LDA gives BaRh₃Cu₂ (space group P6/mmm) a ΔHf of 0.0 eV/atom. OFR2 gives Zr4Cr2IrRh (space group P4/mmm) (remark: doubtful: it includes the strain energy of another functional's geometry) a ΔHf of -0.4 eV/atom. r2SCAN gives Pb₃MgSe₄ (space group I4/mmm) a ΔHf of -0.8 eV/atom. LDA predicts that Y2PtPd3 (space group R-3m) (remark: doubtful: it includes the strain energy of another functional's geometry) has a ΔHf of -0.9 eV/atom. LAK predicts that c-trizirconium tetranitride (remark: doubtful: it includes the strain energy of another functional's geometry) has a ΔHf of -1.7 eV/atom. MS-B86bl predicts that TaReGe (space group P6̄2m) (remark: doubtful: it includes the strain energy of another functional's geometry) has a ΔHf of -0.2 eV/atom. WC predicts that LuScNi2Ga4 (space group Amm2) (remark: doubtful: it includes the strain energy of another functional's geometry) has a ΔHf of -0.7 eV/atom. LAK gives MgZnMo2As4 (space group P-3m1) (remark: doubtful: it includes the strain energy of another functional's geometry) a ΔHf of -0.2 eV/atom.